compound; space group; method; E(VB) − E(VB−1) [eV]
C12H34B12N4; P-1, no. 2; r²SCAN+rVV10; 0.00
AgCuSe (copper silver selenide); Cm, no. 8; r²SCAN+rVV10; 0.52
Al2SeSCl2; Cm; r²SCAN+rVV10; 0.13
C18H28N2O9; C2, no. 5; r²SCAN+rVV10; 0.01